Computed values

BaCuScTe3 (Cmcm) | r2SCAN+rVV10 | net magnetic moment μ: 0.00 Bohr magnetons per atom
Ca5Cu2H14 (I4/mmm) | DFT-PBEsol | ΔE_f: -0.45 eV atom⁻¹
trigonal LiTe2 (#164) | DFT (r2SCAN) | volume: 26.1 Å^3/atom
monoclinic BaNdO(BO3) (#6) | DFT (r2SCAN) | energy relative to competing phases: 0 meV/atom
tetragonal ordered Zr0.5Ti0.5O2 (#119) | an independent-particle absorption spectrum (r2SCAN, shifted to G0W0's gap) | computed energy of the absorption threshold above the fundamental gap: 0.37 eV
ScPd3B (Pm-3m) | DFT (r2SCAN) | theoretical density: 8.41 g/cm3 | energy relative to competing phases: 196 meV/atom | cohesive energy: 5.04 eV atom⁻¹ | density of states at the Fermi level: 0.57 per eV per atom
monoclinic Na2CrH2F8 (#12) | r2SCAN+U | ΔE_f: -2.54 eV atom⁻¹
orthorhombic W(PO4)N (#36) | at 0 K, PBEsol | largest component of the clamped Pockels tensor: 41.96 pm/V | maximum n³r (clamped): 835.8 pm/V | maximum clamped EO figure of merit n³r/ε_r (ε_r in the field direction): 42.65 pm/V
Y2SbS (R-3m) | r2SCAN, for the best-conducting or the mean polarisation (remark: above a zero of ε1 at 1.42 eV that is too damped to count) | E_pl of the lowest plasmon mode (best-conducting or average polarization): 15.67 eV
Na2Ba2UO2S4 (P-1) | hybrid DFT (HSE06) | computed smallest direct gap: 2.62 eV
orthorhombic Cu3Te2Se (#59) | r2SCAN+rVV10, for the best-conducting or the mean polarisation | E_pl of the lowest plasmon mode (best-conducting or average polarization): 2.48 eV
orthorhombic AcTe3 (#63) | r2SCAN+rVV10 | volume: 34.3 Å^3/atom
tetragonal Li2ZnO2 (#137) | hybrid DFT (HSE06) | net magnetic moment μ: 0.00 Bohr magnetons per atom
triclinic Hf3Cl10 (#2) | derived from perturbation theory for the dielectric response (r2SCAN) | highest principal index of refraction: 2.54 | maximum principal-axis Born charge Z* for Hf: 7.49 e
monoclinic CuAuCl4 (#15) | r2SCAN+D4 | volume: 22.3 Å^3/atom
orthorhombic NaUVO6 (#63) | PET-OMat, harmonic, on a structure that the potential relaxed and DFT didn't | lowest Γ-point optical phonon frequency from a machine-learned potential (negative if imaginary): 56 cm^-1 | MLIP highest zone-center phonon frequency without the non-analytical correction: 993 cm^-1 | minimum phonon frequency over cell-doubling q-points with a machine-learned interatomic potential (negative values denote imaginary frequencies): 15 cm^-1 | wavenumber of the largest imaginary mode from a machine-learned force field (written as negative, 0 if absent): 0 cm^-1 | phonon ω_max (MLIP): 997 cm^-1 | mean phonon frequency ⟨ω⟩ (MLIP): 336 cm^-1